First-principles data

[r2SCAN+rVV10] strontium cadmium bismuth fluoride (SrCdBiF) (space group P4/nmm, No. 129): conduction-band effective mass = 0.15 m_0